Calculated properties

Calculations on a Te$_\text{Br}$ center in Ba$_{2}$CN$_{2}$Br$_{2}$ in C2/m, no. 12 (1 in every 8 substituted) with HSE06 yield a computed width of the largest electronic gap close to E$_{F}$ of 2.974 eV, a computed occupied-unoccupied gap of 1.375 eV, a net μ$_{spin}$ per cell of 1 μ_B and a maximum spin magnetic moment on a single atom of 0.654 μ_B.
With optPBE-vdW, we obtain for Si substituting for Ga in BaMgGa in P4/nmm (1 in 8) a substitution energy E$_{sub}$ of -0.1 eV.